Q: What does r2SCAN give for Sc7TiN8 (Fm-3m) (spin-orbit: if heavy)?
A: The phonon-limited resistivity at 300 K along the best direction in r2SCAN, with any correction for spin-orbit coupling is 20.41 μΩ cm, the ratio of the highest to the lowest resistivity by direction in r2SCAN, with any correction for spin-orbit coupling is 1.00, the phonon-limited resistivity at 77 K by Ziman's formula in r2SCAN, with any correction for spin-orbit coupling is 1.06 μΩ cm, the rise of the phonon-limited resistivity with temperature at 300 K is 0.491 % per K, the Drude lifetime of the electrons at 300 K in r2SCAN, with any correction for spin-orbit coupling is 17.6 fs and the plasma energy in r2SCAN, with any correction for spin-orbit coupling is 3.69 eV.

Q: What does r2SCAN+rVV10 give for InSnAsSe (P3m1, No. 156)?
A: The density is 5.43 g/cm³, the energy above competing phases is 87 meV/atom and the cohesive energy is 3.30 eV/atom.

Q: What does r2SCAN give for CeBiNTe₂ (P4/nmm, No. 129)?
A: The density is 7.18 g/cm³, the energy above competing phases is 89 meV/atom and the cohesive energy is 4.06 eV/atom.

Task: estimate the Boltzmann equation in PET-MAD, on a structure that the potential relaxed and DFT didn't result for CuPd3O4 (C2221) (temperature: 300).
Answer: share of the lattice thermal conductivity that is tunnelling between modes at 300 K by the Boltzmann equation in a learned potential 2.11 %, share of the heat-carrying phonons' scattering that is by four-phonon collisions at 300 K by the Boltzmann equation in a learned potential 8.4 %, free path beyond which half of the heat is carried at 300 K by the Boltzmann equation in a learned potential 120.1 nm, lattice thermal conductivity along a at 300 K by the Boltzmann equation in a learned potential 31.05 W/(m K), lattice thermal conductivity along b at 300 K by the Boltzmann equation in a learned potential 29.53 W/(m K) and lattice thermal conductivity along c at 300 K by the Boltzmann equation in a learned potential 35.37 W/(m K)

Task: estimate the r2SCAN result for tetragonal BaO₂ (I4/mmm, No. 139).
Answer: formation energy -2.1 eV per atom
As measured, it has a formation enthalpy of -629.7 kJ/mol (298 K).

Task: estimate the HSE06 result for SnGe₅Si₄ (P1, No. 1).
Answer: computed band gap 1.0 eV

Task: estimate the r2SCAN result for Mo2Co (I4/mcm).
Answer: shear modulus 117 GPa and Young's modulus 305 GPa

Task: estimate the r2SCAN+U result for NiV2O6 (C2/c) (remark: the magnetic order is undecided).
Answer: magnetic moment 0.2 μB per atom